Simulation summary

With DFT (r2SCAN), we obtain for AgAs2O6 in C2/m a maximum local moment m_max of 0.46 μB, a magnetization of 0.00 T and a magnetic energy difference ΔE = E_other − EFM (lowest-energy other order) of -52 meV per magnetic atom.